Simulation summary

| Compound | Symmetry | Functional | Result |
|---|---|---|---|
| Hf2MnRu | Fm-3m | r²SCAN | theoretical band gap including spin-orbit coupling 0.00 eV |
| PSU | P4/nmm | r²SCAN | absorption cross section per unit volume of a small sphere in water from 400 to 700 nm 17 μm²/μm³; absorption cross section per unit volume of a small sphere in water from 700 to 1350 nm 5.9 μm²/μm³ |
| CuKTe₃U | Cmcm | r2SCAN+rVV10 shifted to the HSE06 gap | theoretical onset energy in excess of the band gap E_g 0.42 eV; direct absorption onset at α = 10 μm⁻¹ 2.12 eV; ideal solar cell efficiency for a 0.5 μm thick absorber with direct absorption only 17.8 % |
| BaNiNpSe3 | Cmcm | r2SCAN+rVV10 | partial DOS of Ba 5d states at E_F per eV and Ba atom 0.11; partial DOS of Ni 3d states at E_F per eV and Ni atom 1.15; partial DOS of Np 6d states at E_F per eV and Np atom 0.096; partial DOS of Np 5f states at E_F per eV and Np atom 0.52; partial DOS of Se 4p states at E_F per eV and Se atom 0.14 |